Calculated properties

r2SCAN+rVV10 predicts that C16H18CuO10 (#2) has an electron mass (at 15° from b) of 30 m_e.
r2SCAN+U gives NiGeF6 (P-31c) an electron mass (in the ab plane) of 10 m_e and an electron mass (along c) of 21 m_e.
r2SCAN+rVV10 predicts that GeSe2 (#72) has an electron mass (along b) of 0.41 m_e, an electron mass (along c) of 0.52 m_e and an electron mass (along a) of 0.56 m_e.
r2SCAN+U predicts that CdNi2TeO6 (#146) has an electron mass (in the ab plane) of 0.34 m_e and an electron mass (along c) of 0.33 m_e.
r2SCAN+rVV10 predicts that ordered AlSb0.5As0.5 (#122) has an electron mass (in the ab plane) of 0.34 m_e and an electron mass (along c) of 0.40 m_e.
r2SCAN+rVV10 gives BiAl2Te4 (I4/m) an electron mass (in the ab plane) of 0.95 m_e and an electron mass (along c) of 1.1 m_e.
DFT (r2SCAN) predicts that ScHfTaO6 (P42nm) has an electron mass (in the ab plane) of 2.4 m_e and an electron mass (along c) of 1.2 m_e.
r2SCAN+rVV10 predicts that C10H13NO (P21) has an electron mass (along a) of 2.9 m_e and an electron mass (along b) of 7.9 m_e.
r2SCAN+rVV10 predicts that C5H4O4N2 (#4) has an electron mass (at 2° from a) of 3.1 m_e, an electron mass (along b) of 5.1 m_e and an electron mass (at 2° from the normal to the ab plane) of 29 m_e.
r2SCAN+U gives FeVMoO7 (#2) an electron mass (at 47° from a) of 3.4 m_e, an electron mass (at 41° from c) of 12 m_e and an electron mass (at 35° from the normal to the ac plane) of 36 m_e.
r2SCAN+U+rVV10 gives Rb2CaCrCl6 (I4/mmm) an electron mass (in the ab plane) of 1.5 m_e.
r2SCAN+rVV10 predicts that CsCu2BrCl2 (#11) has an electron mass (at 2° from a) of 0.40 m_e, an electron mass (along b) of 0.44 m_e and an electron mass (at 2° from the normal to the ab plane) of 0.46 m_e.
r2SCAN+U gives Li2MnO2F (#2) an electron mass (along a) of 1.0 m_e and an electron mass (at 4° from the normal to the ac plane) of 14 m_e.
DFT (r2SCAN) predicts that RbC6O2Br4 (P212121) has an electron mass (along c) of 2.1 m_e and an electron mass (along a) of 5.3 m_e.
r2SCAN+rVV10 predicts that SnGe2Br6 (#164) has an electron mass (in the ab plane) of 0.32 m_e and an electron mass (along c) of 9.6 m_e.
DFT (r2SCAN) predicts that Ca4Mg3H14 (P-62m) has an electron mass (in the ab plane) of 1.4 m_e and an electron mass (along c) of 0.72 m_e.
DFT (r2SCAN) predicts that CaZn3O4 (#38) has an electron mass (along a) of 0.26 m_e, an electron mass (along b) of 0.27 m_e and an electron mass (along c) of 0.27 m_e.
r2SCAN+rVV10 predicts that CsAlThS4 (#11) has an electron mass (along b) of 1.3 m_e, an electron mass (at 7° from a) of 1.4 m_e and an electron mass (at 7° from the normal to the ab plane) of 7.0 m_e.
DFT (r2SCAN) gives Li3Ag3P2S8 (#1) an electron mass (along c) of 0.39 m_e, an electron mass (at 3° from a) of 1.0 m_e and an electron mass (at 2° from the normal to the ac plane) of 1.6 m_e.
DFT (r2SCAN) predicts that SrRh(PO4)2 (#12) has an electron mass (along b) of 2.7 m_e.
r2SCAN+rVV10 predicts that Rb2NiCrS4 (#70) has an electron mass (along b) of 3.4 m_e, an electron mass (along a) of 5.4 m_e and an electron mass (along c) of 9.0 m_e.
r2SCAN+rVV10 predicts that ordered KNa0.5Li0.5Te (#72) has an electron mass (along b) of 0.25 m_e, an electron mass (along a) of 0.27 m_e and an electron mass (along c) of 0.27 m_e.
r2SCAN+rVV10 predicts that PbHgCl4 (#15) has an electron mass (normal to the ab plane) of 0.44 m_e, an electron mass (along a) of 1.3 m_e and an electron mass (along b) of 1.4 m_e.
r2SCAN+rVV10 predicts that Rb2ThCl4F2 (#12) has an electron mass (along b) of 8.1 m_e, an electron mass (along [10−1]) of 12 m_e and an electron mass (at 23° from the normal to the ab plane) of 18 m_e.